Simulation summary

Within HSE06, rhombohedral ClF6K (R-3m, No. 166) is found to have a unit cell dimension a of 5.425 Å, a length of lattice vector c of 14.87 Å, a mass density of 2.478 g/cm3, a mean nearest-neighbor separation of 1.934 Å, a minimum first-shell coordination distance d_min of K of 3.078 Å and a longest K–neighbour distance in the first coordination sphere of 3.078 Å.
rhombohedral BaNa6Sb (R-3m, No. 166) was studied in LAK, where its density of states within about 0.2 eV of the Fermi energy equals 0.457 states/eV per atom.
triclinic Al4BrClI2Te4 (P1, No. 1) was studied in rev-vdW-DF2, where its ΔEf equals -0.79 eV per atom.
trigonal Cd4S3Se (P3m1, No. 156) was studied in PBEsol, where its unit cell dimension a equals 4.175 Å, its length of lattice vector c equals 13.61 Å, its mass density equals 5.048 g/cm3 and its mean nearest-neighbor separation equals 2.542 Å.
orthorhombic B4Ir2Ti (Immm, No. 71) was studied in r2SCAN, where its ΔEf equals -0.53 eV per atom.
VCrAs2 (Pmc21) was studied in PBEsol, where its bulk modulus B0 equals 168 GPa.
In7GaP5Sb3 (R3m) was studied in vdW-DF (remark: doubtful: it includes the strain energy of another functional's geometry), where its ΔEf equals -0.14 eV per atom.
Within PBEsol, tetragonal AuNi2Pd9 (P4/mmm, No. 123) (at 9 GPa) is found to have a cell volume per atom of 13.6 Å3/atom.
C18H8N4O2 (C2/m) (+2% uniaxial strain along [100]) was studied in DD-PBE0, where its calculated Eg^dir equals 3.757 eV.
monoclinic Al4AsGa2P5 (Cm, No. 8) (+3% biaxial strain in the (001) plane) was studied in r2SCAN, where its electron band mass equals 0.39 m_0.
monoclinic PtS10Ti4 (C2/m, No. 12) was studied in HSE06, where its calculated Eg equals 0.85 eV.
Within r2SCAN+rVV10, rhombohedral MoSSe9Ta4 (R3m, No. 160) (+1.2% biaxial strain in the (0001) plane) is found to have a calculated Eg of 0.00 eV.
trigonal C5Si2TaTi2 (P3m1, No. 156) was studied in r2SCAN, where its elastic modulus C33 equals 316.6 GPa, its elastic modulus C44 equals 52.71 GPa, its VRH Poisson's ratio equals 0.318, its speed of sound (longitudinal, polycrystalline) equals 7.466 km/s, its shear sound speed (polycrystalline) equals 3.859 km/s and its Debye temperature from elastic constants equals 558.3 K.
Within PBEsol, orthorhombic PSbSr2Zn (Cmc21, No. 36) (at 4 GPa) is found to have a strong-absorption onset (α = 10 μm⁻¹) of 1.611 eV, a reflectance at 589 nm of 40.88 %, a n at 589 nm of 4.203, an optical constant k at λ = 589 nm of 1.169, a n at 193 nm of 1.263 and an optical constant k at λ = 193 nm of 1.923.
AlB2N3 (Cmc21) was studied in PBEsol, where its cell volume per atom equals 7.2 Å3/atom.
rhombohedral C2Mo2Nb (R-3m, No. 166) was studied in r2SCAN, where its cell volume per atom equals 12.0 Å3/atom.
tetragonal GaMgNi6 (P4/mmm, No. 123) was studied in PBEsol (remark: without LO-TO splitting), where its top zone-centre optical mode equals 354 cm^-1.
Within PBEsol, cubic molybdenum monocarbide is found to have a cell volume per atom of 10.1 Å3/atom.
tetragonal CoCuSe2 (P-4m2, No. 115) (on the lattice of MnCoSe2) was studied in optB88-vdW, where its magnetic moment equals 0.57 μB/atom.
Within LDA, trigonal Ga2In4Se3Te3 (P3m1, No. 156) (at 8 GPa) is found to have a calculated Eg of 0.15 eV.
Within HSEsol, B1 zinc oxide (-1.5% uniaxial strain along [111], other dimensions held) (remark: doubtful) is found to have a directionally averaged hole effective mass (harmonic mean) of 0.726 m_0. Experimentally, unstrained ZnO (wurtzite, P63mc) has a hole mass of 0.59 m_e (single value).
tetragonal CdP2Pb (P-4m2, No. 115) was studied in mTASK, where its reflectance at 589 nm equals 31.09 %, its n at 589 nm equals 2.905, its optical constant k at λ = 589 nm equals 1.270, its n at 193 nm equals 1.966 and its optical constant k at λ = 193 nm equals 1.998.
rhombohedral BiO6Sr3 (R-3, No. 148) was studied in OFR2, where its cell volume per atom equals 16.4 Å3/atom.
triclinic C8H8OSe2 (P-1, No. 2) was studied in HSE06+D3, where its mass density equals 2.160 g/cm3, its mean nearest-neighbor separation equals 1.226 Å, its unit cell dimension a equals 7.049 Å, its length of lattice vector b equals 8.065 Å, its length of lattice vector c equals 8.215 Å and its mean first-shell distance at the Se site equals 1.860 Å.